Computed values

CaPd6In (#187); r2SCAN; incompressibility: 131 GPa
Eu2Ru2O7 (Fd-3m); r2SCAN; electron occupation of the 5d subshell per europium atom: 1.0; Eu 5d-band center vs. EF (occupied states): -4.43 eV; electron occupation of the 4f subshell per europium atom: 6.4; Eu 4f-band center vs. EF (occupied states): -1.20 eV; electron occupation of the 4d subshell per ruthenium atom: 5.8; Ru 4d-band center vs. EF (occupied states): -3.90 eV
CsPrGeI6 (#149); HSE06 (remark: 4f levels left out); calculated min. direct gap: 3.48 eV; calculated Eg^SOC: 3.31 eV; calculated lowest direct bandgap including spin-orbit interaction: 3.32 eV
GdUH2I4 (P-6m2); r2SCAN+rVV10; energy above the convex hull: 1 meV per atom; E_coh: 3.81 eV/atom; density: 6.80 g/cm³; ΔHf (incl. SOC): -1.187 eV/atom